First-principles data

Task: estimate the RPBE result for the (010) surface plane of monoclinic CuIn<sub>2</sub> intermetallic in C2/m (d<sub>slab</sub> = 3.5 Å) (remark: doubtful).
Answer: DOS within ~0.2 eV of E<sub>F</sub> 0.624 states/eV per atom